Zr4Co3Ru (Pmmm, No. 47) / r2SCAN / bare plasma frequency ωpl: 4.47 eV / RMS Fermi velocity: 4.76 ×10⁵ m/s / product of resistivity and mean free path: 12.7 ×10⁻¹⁶ Ω m² / lowest free-carrier plasma energy: 4.21 eV / maximum Drude plasma frequency: 4.66 eV / resistivity–mean free path product along the best axis: 11.9 ×10⁻¹⁶ Ω m²
NaAg(CO3)2 (R-3) / HSE06 / maximum magnitude of the atomic-sphere moment μ(Ag): 0.78 Bohr magnetons / maximum magnitude of the atomic-sphere moment μ(O): 0.14 Bohr magnetons